compound  space group  functional  mean atomic volume [Å^3/atom]
Pd₂GaSb  P2₁/c, monoclinic  r²SCAN  18